Calculated properties

Task: estimate the optB86b-vdW result for V3O4 (vanadium oxide) [Fd-3m] (remark: not the ground state).
Answer: net magnetic moment μ 0.3 μ_B/atom

Task: estimate the DFT-r2SCAN result for TiTa2 [Fd-3m].
Answer: net magnetic moment μ 0.5 μ_B/atom